β-Si3N4(0001) slab terminated by 6.0 NH2 and 6.0 NH per square nanometer of surface, C atom (in C4H10Al; bonded to 2 H, C and Al; one of 2 alike) of the adsorbed product of the step N-H* + AlEt3 → N-AlEt2* + C2H6, coverage 0.67 × 10¹⁴ cm⁻² by PBEsol ΔSCF on r2SCAN+rVV10 geometries (remark: not checked against measurements; the product may have lower forms) -> core-level C 1s binding-energy shift (relative to C bonded to 2 H, C and Al in gaseous AlEt3) -2.53 eV
OH-terminated α-cristobalite SiO2(101) bearing 4.9 single Si–OH groups per square nanometer, C atom (bonded to H, 2 C and Sc; C-C 1.42 to 1.43 Å, C-Sc 2.43 Å) of intact adsorbed ScCp3, coverage 0.61 × 10¹⁴ cm⁻² by HSE06 ΔSCF on r2SCAN+rVV10 geometries (remark: not checked against measurements; partly dissociated, with a bond stretched by over 18%) -> core-level C 1s binding-energy shift (relative to C bonded to H, 2 C and Sc in gaseous ScCp3) -1.17 eV
Si(100)-(2×1), with one OH and one H on each dimer, and every OH on the same side of the row, C atom (bonded to 3 H and C; one of 3 alike) of intact adsorbed GaEt3, coverage 0.85 per nm² by r2SCAN ΔSCF on r2SCAN+rVV10 geometries (remark: not checked against measurements) -> core-level C 1s binding-energy shift (relative to C bonded to 3 H and C in gaseous GaEt3) -1.54 eV, initial-state part of the C 1s shift (relative to C bonded to 3 H and C in gaseous GaEt3) -0.33 eV, final-state (screening) part of the C 1s shift (relative to C bonded to 3 H and C in gaseous GaEt3) -1.21 eV
(0001) face of ruthenium with 25% of its hcp hollows filled by oxygen in a 2×2 superstructure, C atom (bonded to 2 H, C and Si) of intact adsorbed Si(nPr)Cl3, coverage 0.99 × 10¹⁴ cm⁻² by RPBE ΔSCF on r2SCAN+rVV10 geometries (remark: not checked against measurements; at best metastable, as a reacted form is lower) -> core-level C 1s binding-energy shift (relative to C bonded to 2 H, C and Si in gaseous Si(nPr)Cl3, after adding the adsorbate-free surface's work function) -1.03 eV
RuAl(110) (clean surface), C atom (bonded to 3 H and C) of intact adsorbed BuSH, coverage 1.00 × 10¹⁴ cm⁻² by PBEsol ΔSCF on r2SCAN+rVV10 geometries (remark: not checked against measurements; at best metastable, as a reacted form is lower) -> core-level C 1s binding-energy shift (relative to C bonded to 3 H and C in gaseous BuSH, after adding the adsorbate-free surface's work function) -1.40 eV
O-covered Mo(110) (0.50 ML, threefold sites, 2×1), C atom (bonded to H, O and C, and to 2 Mo of the surface) of intact adsorbed MeCHO, coverage 0.89 × 10¹⁴ cm⁻² by RPBE ΔSCF on r2SCAN+rVV10 geometries (remark: not checked against measurements) -> core-level C 1s binding-energy shift (relative to C bonded to H, O and C in gaseous MeCHO, after adding the adsorbate-free surface's work function) -4.02 eV
hydroxylated m-HfO2(-111) slab with 2.3 singly coordinated and 2.3 bridge-bonded OH groups per nm² of surface, C atom (in C11H13Hf; bonded to 3 H and Hf) of the adsorbed product of the step O-H* + HfCp2Me2 → O-Hf(C5H5)2Me* + CH4, coverage 0.76 × 10¹⁴ cm⁻² by r2SCAN ΔSCF on r2SCAN+rVV10 geometries (remark: not checked against measurements; the product may have lower forms) -> core-level C 1s binding-energy shift (relative to C bonded to 3 H and Hf in gaseous HfCp2Me2) -0.30 eV, initial-state part of the C 1s shift (relative to C bonded to 3 H and Hf in gaseous HfCp2Me2) 0.93 eV, final-state (screening) part of the C 1s shift (relative to C bonded to 3 H and Hf in gaseous HfCp2Me2) -1.23 eV
clean Rh(111) surface, C atom (in C5H5; bonded to H and 2 C, and to Rh of the surface; one of 5 alike) of the adsorbed product of the step RuCp2 → Ru(C5H5)* + C5H5*, coverage 1.01 × 10¹⁴ cm⁻² by PBEsol ΔSCF on r2SCAN+rVV10 geometries (remark: not checked against measurements; the product may have lower forms) -> core-level C 1s binding-energy shift (relative to C bonded to H, 2 C and Ru in gaseous RuCp2, after adding the adsorbate-free surface's work function) -0.62 eV
surface-hydroxylated anatase TiO2(001) (4.7 OH_t/nm²), C atom (in C11H24HfN3; bonded to 3 H and N; one of 6 alike) of reacted HfCp(NMe2)3 (turned into C11H24HfN3 (with H from the slab, on O)), coverage 0.78 × 10¹⁴ cm⁻² by HSE06 ΔSCF on r2SCAN+rVV10 geometries (remark: not checked against measurements; the real surface's full reconstruction is left out; other products may be lower) -> core-level C 1s binding-energy shift (relative to C bonded to 3 H and N in gaseous HfCp(NMe2)3) -0.02 eV
bare a-InGaZnO4, C atom (in C6H18N3Ti; bonded to 3 H and N; one of 6 alike) of reacted Ti(NMe2)4 (split into C6H18N3Ti (on O and Zn) and C2H6N (on Ga)), coverage 0.86 × 10¹⁴ cm⁻² by r2SCAN ΔSCF on r2SCAN+rVV10 geometries (remark: not checked against measurements; one small patch, and a learned potential made the glass; other products may be lower) -> core-level C 1s binding-energy shift (relative to C bonded to 3 H and N in gaseous Ti(NMe2)4) 0.94 eV, initial-state part of the C 1s shift (relative to C bonded to 3 H and N in gaseous Ti(NMe2)4) 1.97 eV, final-state (screening) part of the C 1s shift (relative to C bonded to 3 H and N in gaseous Ti(NMe2)4) -1.03 eV
hydroxylated α-Al2O3(0001) termination with 15.3 μ-OH/nm², C atom (in CH3O3S, which has no bond to the surface; bonded to 3 H and S) of reacted MeSO3H (split into CH3O3S (with no bond to the surface) and H (on O)), coverage 0.73 × 10¹⁴ cm⁻² by r2SCAN ΔSCF on r2SCAN+rVV10 geometries (remark: not checked against measurements; other products may be lower) -> core-level C 1s binding-energy shift (relative to C bonded to 3 H and S in gaseous MeSO3H) -2.06 eV, initial-state part of the C 1s shift (relative to C bonded to 3 H and S in gaseous MeSO3H) -1.25 eV, final-state (screening) part of the C 1s shift (relative to C bonded to 3 H and S in gaseous MeSO3H) -0.81 eV
SiO2/4H-SiC (polar faces, model 4), C atom (bonded to 1 C at 1.57 Å and 3 Si at 1.94 to 1.95 Å; 1.7 Å from the defect's centre; 3.2 Å into the 4H-SiC from the interface at the C face (000-1) of 4H-SiC) at a Si vacancy (charge +1; spin moment 1 μB; 3.9 Å into the 4H-SiC from the interface at the C face (000-1) of 4H-SiC) in a stack by r2SCAN ΔSCF on HSE06 geometries (remark: atoms' shifts narrowly missed their lab check; one small model of the interface; the mean of any spin-split line; atoms move off their sites) -> core-level C 1s binding-energy shift (relative to the same atom without the defect) 1.05 eV
clean Ir(111) surface, C atom (bonded to O and Mo; one of 3 alike) of intact adsorbed Mo(CO)6, coverage 0.98 × 10¹⁴ cm⁻² by RPBE ΔSCF on r2SCAN+rVV10 geometries (remark: not checked against measurements; at best metastable, as a reacted form is lower) -> core-level C 1s binding-energy shift (relative to C bonded to O and Mo in gaseous hexacarbonylmolybdenum, after adding the adsorbate-free surface's work function) -2.22 eV
uncovered (111) face of CoSi2 with a terminal silicon–cobalt–silicon trilayer, C atom (in C8H21N2Si; bonded to 3 H and C; one of 6 alike) of reacted SiH2(NHtBu)2 (split into C8H21N2Si (on Co and Si) and H (on Co and Si)), coverage 0.91 × 10¹⁴ cm⁻² by RPBE ΔSCF on r2SCAN+rVV10 geometries (remark: not checked against measurements; other products may be lower) -> core-level C 1s binding-energy shift (relative to C bonded to 3 H and C in gaseous SiH2(NHtBu)2, after adding the adsorbate-free surface's work function) -0.29 eV
4H-SiC in P63mc, substitutional ruthenium impurity at the silicon site, 4H polytype, charge 0, on the Si site with 4 C at 1.89 to 1.90 Å, atom: C with 3 Si at 1.88 Å and 1 Ru at 1.98 Å, 2.0 Å from the defect by PBEsol ΔSCF on r2SCAN geometries (remark: such values missed their lab check) -> core-level C 1s binding-energy shift (relative to the same site in the perfect crystal) 0.09 eV, core-level C 1s binding-energy shift (relative to the mean over C's sites in the perfect crystal) 0.11 eV